Compound  Space group  Case  Functional  Remark  Work function Φ [eV]
barium calcium antimonide (BaCaSb)  P4/nmm  (1 0 0)-oriented surface, 4.9 Å film  vdW-DF3-opt1  -  2.53
FeNi6 intermetallic  R-3  (10-11)-oriented surface, 12.3 Å film  r2SCAN+rVV10  -  4.45
Cu2InSn intermetallic  Pmmn  (1 0 0)-oriented surface, 8.1 Å film  HSE12s  -  4.42
TiPt4  -  (001) film, about 14 Å thick (on the ordered crystal's own axes), with Au for the outermost Pt  r2SCAN  -  5.26
Co3Si  Pmmn  (100) surface, 5.9 Å film  HSEsol  -  4.73
Ni4Cu4Zn intermetallic  I4/mmm  (0 0 1)-oriented surface, 7.1 Å film  vdW-DF3-opt1  -  5.07
Ti5Cu intermetallic  Cmmm  (1 0 0)-oriented surface, 4.0 Å film  HSE12  -  3.75
Ta2Ni3  P4/nmm  (100) surface, 7.8 Å film  PBEsol  -  4.25
WMoCr intermetallic  -  film with its surfaces parallel to the (100) planes, about 9 Å thick (on the ordered crystal's own axes), with Fe for the outermost Cr  r2SCAN  doubtful  3.88
YbMgSn intermetallic  P-62m  (10-10)-oriented surface, 19.5 Å film  HSE06  -  3.24
InSbTe4(1 0 0) slab  C2/m  11.1 Å film  mBEEF  -  5.29
La6ZnBi2 intermetallic  P-62m  (10-10)-oriented surface, 15.0 Å film  r2SCAN+D3(BJ)  -  2.79
Sc2HfIr3  P4/mmm  (101) surface, 11.9 Å film  LDA  -  3.27
Rh2CoAl3 intermetallic  P4/mmm  (1 0 1)-oriented surface, 11.1 Å film  HSE06  doubtful  3.91
hafnium zirconium germanide (HfZrGe2)  Pmc21  (0 1 0)-oriented surface, 10.7 Å film  PBEsol  -  3.84
titanium rhodium nickel boride (Ti2Rh4Ni2B)  I4/mmm  (1 0 1)-oriented surface, 4.4 Å film  r2SCAN  -  5.10
magnesium zinc oxide (Mg2ZnO3)  -  film with its surfaces parallel to the (001) planes, about 13 Å thick ({100} on the underlying cubic axes), with Hg for the outermost Zn  PBEsol  -  3.48
MgNbCo2  Fm-3m  (110) surface, 10.6 Å film  LDA  -  4.65
TiV5  Cmmm  (100) surface, 6.4 Å film  LDA  -  4.45
tantalum sulfide (TaS2)  -  2D sheet  r2SCAN  -  5.21
Ge2Si7C(11-20) slab  R3m  7.5 Å film  vdW-DF  -  4.50
silver molybdenum bromide (Ag2MoBr6)  R-3  2D sheet, 2 layers  LDA  -  6.01
Pd2Ni3GeSi3  Amm2  (010) surface, 10.7 Å film  HSEsol  -  4.85
Ca2MgPd2  Immm  (100) surface, 8.6 Å film  r2SCAN  -  3.18